* hexagonal wurtzite CdS (P6₃mc) containing 2.8×10²⁰ I per cm³ on S sites, 1.39% of them, ordered neutral dopants, r2SCAN+rVV10 lattice parameters of the pristine host, spin-orbit coupling neglected: TASK on r2SCAN geometries (remark: not checked against measurements) doping-induced shift of the lowest sublevel of the split valence band edge -0.243 eV, share of the valence-band-edge spectral weight in the lowest split level 7 %, ΔE on doping of the 2nd-lowest split VBM level 0.008 eV, spectral weight w of the second-lowest-lying state split from the VB edge 91 %
* ZnO (P63mc) with Mo on 1.39% of the Zn sites (5.9×10²⁰ cm⁻³), periodic array of neutral dopants, at the undoped r2SCAN lattice, site symmetry 3m, no spin-orbit coupling: r2SCAN (remark: not checked against measurements) shift due to doping of the lowest-energy majority-spin level arising from the splitting of the valence band maximum (VBM) -0.297 eV, spectral weight of the lowest majority-spin VBM-derived level 16 %, shift of the second-lowest majority-spin VBM-derived level upon doping 0.048 eV, majority-spin spectral weight of the second-lowest VBM sublevel 74 %
* 2H-phase MoTe2 (P63/mmc) with 4.17% Zr-for-Mo substitution (dopant concentration 5.4×10²⁰ cm⁻³), bulk layered, fixed cell of the undoped crystal (r2SCAN+rVV10), periodic neutral dopants, C2v site, SOC excluded: LAK on r2SCAN+rVV10 geometries (remark: not checked against measurements; another form is close in energy, and other methods may prefer it; the valence band edge is ill-defined) doping-induced energy shift of the lowest VBM sublevel, minority spin -0.309 eV, spectral weight of the lowest minority-spin level formed by the splitting of the top of the valence band 16 %, doping-induced energy shift of the second-lowest VBM sublevel, minority spin -0.149 eV, host VBM character of the second-lowest VBM-derived minority-spin level 8 %, shift on doping of the third-lowest level into which the valence band edge splits, minority spin 0.035 eV, weight in the minority-spin spectral function of the third-lowest split valence-band-edge level 31 %
* 3C-SiC (F-43m) with O on 3.12% of the Si sites (1.5×10²¹ cm⁻³), periodic array of neutral dopants, at the undoped r2SCAN lattice, site symmetry mm2, no spin-orbit coupling: LAK on r2SCAN geometries (remark: not checked against measurements) doping-induced energy shift of the lowest VBM sublevel, minority spin -0.082 eV, spectral weight of the lowest minority-spin level formed by the splitting of the top of the valence band 31 %, doping-induced energy shift of the second-lowest VBM sublevel, minority spin 0.036 eV, host VBM character of the second-lowest VBM-derived minority-spin level 30 %, shift on doping of the third-lowest level into which the valence band edge splits, minority spin 0.167 eV, weight in the minority-spin spectral function of the third-lowest split valence-band-edge level 26 %
* Zn2SnO4 (P4122), with 12.5% of Sn replaced by Mo (1.5 × 10^21 cm^-3), periodic neutral impurities, r2SCAN lattice of the undoped host, spin-orbit coupling neglected: TASK on r2SCAN geometries (remark: not checked against measurements) shift due to doping of the lowest-energy majority-spin level arising from the splitting of the valence band maximum (VBM) -0.138 eV, spectral weight of the lowest majority-spin VBM-derived level 14 %, shift of the second-lowest majority-spin VBM-derived level upon doping 0.011 eV, majority-spin spectral weight of the second-lowest VBM sublevel 76 %
* heavily doped Si (Fd-3m) with V substituting for 1.56% of the host atoms (7.7×10²⁰ cm⁻³), periodic neutral impurities, r2SCAN lattice of the undoped host, spin-orbit coupling neglected: r2SCAN (remark: not checked against measurements; its carriers are neither clearly free nor bound; the valence band edge is ill-defined) doping-induced energy shift of the lowest VBM sublevel, minority spin -0.559 eV, spectral weight of the lowest minority-spin level formed by the splitting of the top of the valence band 10 %, doping-induced energy shift of the second-lowest VBM sublevel, minority spin 0.042 eV, host VBM character of the second-lowest VBM-derived minority-spin level 84 %